crystal, space group, method, width of the energy range where the principal components of Re ε differ in sign [eV], interband ε2 averaged over 800–2500 nm
CaScAu4Ga2, "R-3m, no. 166", r2SCAN, 0.00, 48